Calculations on MgTiSb2O8 [Cmm2] with DD-r2SCANH with spin-orbit coupling yield a theoretical bandgap of 4.48 eV.

With r2SCAN+U, we obtain for BeNiAs2O7 [P1] a theoretical bandgap of 2.27 eV.